First-principles data

cubic BaMoO₃; r²SCAN; volume 13 Å³ per atom